Simulation summary

trigonal Mg₂SiO₄ [P3̄m1], nitrogen substitutional on oxygen (site 2 of 2), 1 of 24 replaced / DFT-PBEsol / net spin moment of the cell: 1 μB / largest spin moment on one atom: 0.490 μB
orthorhombic LiC [Immm], neutral vacant lithium site, periodic cell with 32 atoms / revPBE+D3(BJ) / net spin moment of the cell: 0.997 μB / largest spin moment on one atom: 0.051 μB
GaSe, neutral selenium on the gallium site in a sheet, periodic cell with 36 atoms / WC / net spin moment of the cell: 1 μB / largest spin moment on one atom: 0.366 μB
tetragonal YSc₂In₂N₅ [I4mm], titanium substitutional on scandium (site 2 of 2), 25% Ti substitution / DFT-PBEsol (remark: doubtful) / net spin moment of the cell: 0.279 μB / largest spin moment on one atom: 0.150 μB
monoclinic Ga₃Al₂As₅ [Cm], iron substitutional on gallium (site 1 of 3), 1 of 9 replaced / DFT-PBEsol / net spin moment of the cell: 3 μB / largest spin moment on one atom: 2.520 μB
tetragonal HfZr₃O₈ [I4̄2m], neutral vacant zirconium site (site 2 of 2), periodic cell with 24 atoms / DFT-r2SCAN / net spin moment of the cell: 4 μB / largest spin moment on one atom: 0.651 μB
hexagonal WS₂, gallium substitutional on tungsten, +4.5% biaxial strain in the (0001) plane, 1/8 doping / DFT-PBE (remark: doubtful) / net spin moment of the cell: 0.128 μB / largest spin moment on one atom: 0.035 μB
Ge3Si3N8 [P31c], Al substituting for Si, 1 in 6 / DFT-PBE (remark: doubtful: the moment doesn't fit the electron count, so bands are partly filled on this k-mesh) / net spin moment of the cell: 0.500 μB / largest spin moment on one atom: 0.082 μB
cubic Na₆MnCl₈ [Fm3̄m], neutral vacant chlorine site (5-fold site), periodic cell with 30 atoms / DFT-PBEsol / net spin moment of the cell: 9 μB / largest spin moment on one atom: 4.322 μB
W2MoSi6 [C222], Mn substituting for Mo, 1 in 4 / AM05 / net spin moment of the cell: 0.999 μB / largest spin moment on one atom: 1.069 μB
WMo3Se2Te6 [P3m1], Sb substituting for W, 1 in 4 / DFT (LDA) (remark: doubtful) / net spin moment of the cell: 0.998 μB
MnMoO4 [P2/c], Ta substituting for Mo, 1 in 4 / PBE+U (remark: not the ground state; doubtful) / net spin moment of the cell: 15 μB
tetragonal HfZrTiGeO₈ [I4̄], neutral fluorine interstitial, periodic cell with 24 atoms / DFT-r2SCAN / net spin moment of the cell: 1 μB / largest spin moment on one atom: 0.234 μB
BiSbS₃, neutral antimony on the sulfur site (next to 1 Bi and 2 Sb) in a sheet, periodic cell with 20 atoms / AM05 / net spin moment of the cell: 0.937 μB / largest spin moment on one atom: 0.259 μB
monoclinic WMoS₂Se₂ [Pm], nitrogen substitutional on sulfur (site 3 of 4), 12.5% N substitution / DFT-PBE (remark: doubtful) / net spin moment of the cell: 0.000 μB / largest spin moment on one atom: 0.000 μB
triclinic Na₄CuPdF₈ [P1̄], neutral vacant fluorine site (site 3 of 4), periodic cell with 28 atoms / r2SCAN+rVV10 / net spin moment of the cell: 3 μB / largest spin moment on one atom: 0.762 μB